With PBEsol, we obtain for the (001) surface of cubic Na3SbSe4 (I-43m) (18.5 Å film) a mean distance to the nearest neighbour of 2.694 Å, a distance between the film's outermost nuclei of 17.73 Å and a shortest distance between two atoms of 2.482 Å.
Calculations on ScIn2AlO6 (P-6m2) with HSE03 yield a calculated widest gap near the Fermi level of 3.620 eV and a calculated gap between filled and empty levels of 3.620 eV.
Calculations on the (100) face of ordered Ta0.4Nb0.6N (C2) (thickness t = 15.5 Å) with TPSS (remark: doubtful: it includes the strain energy of another functional's geometry) yield a surface energy of 3.33 J/m².
With r2SCAN, we obtain for ordered Sn0.375Ge0.625 (Cm) a mean distance from Ge to its 4 nearest neighbours of 2.577 Å.
With PBEsol, we obtain for Ga substituting for Zn (site 1 of 3) in Hg2Zn3S2Te3 (Cm) (1 in 9) a lattice constant a of 7.340 Å, a lattice constant b of 4.237 Å, a lattice constant c of 17.66 Å, a mean distance from the doped site to its 4 nearest neighbours of 2.671 Å and a change in volume per atom of 0.943 %.
With r2SCAN, we obtain for the (0001) face of quartz-type GeO2 (thickness t = 9.5 Å) (remark: doubtful: it includes the strain energy of another functional's geometry) a surface energy of 0.84 J/m².
Calculations on the (111) surface of TeS3 (Im-3m) (6.4 Å film) with PBEsol yield a density of states within about 0.2 eV of the Fermi level of 0.832 states/eV per atom.
With PBEsol, we obtain for the (010) face of Cd2ZnS2Se (Imm2) (thickness t = 12.2 Å) a calculated smallest direct gap of 1.400 eV.
Calculations on MgZn3CdO5 (Cm) with SevenNet-l3i5 (machine-learned potential) yield an energy of formation of -1.57 eV per atom.
Calculations on Al2In4N3P3 (Cm) with PBE yield a volume of 18.8 Å³ per atom.
With PBE, we obtain for a neutral Zr-on-Ni antisite (ZrNi) (next to 1 Hf, 4 Sn and 3 Zr) in HfZrNi2Sn2 (R3m) (supercell size: 24 atoms, reference: pure elements) (remark: doubtful: it includes the strain energy of another functional's geometry) a defect formation energy of 7.25 eV.
With rSCAN, we obtain for a sheet of Sc3Sb2AsSe3Te6 (remark: doubtful) an electron affinity of 5.21 eV.
With PBEsol, we obtain for Al (Fm-3m) a density of states within about 0.4 eV of the Fermi level of 0.395 states/eV per atom.
With HSE06@PBE, we obtain for the (100) surface of orthorhombic Bi2Se3 (Pnma) (11.7 Å film) an ionization potential of 5.74 eV.
With MACE-MPA-0 (machine-learned potential), we obtain for ZrPtGe2 (Pmn21) an energy of formation of -0.55 eV per atom.
Calculations on the (11-20) face of BeZn2S3 (P3m1) (thickness t = 5.5 Å) with HSE06@PBE yield a calculated smallest direct gap of 3.769 eV.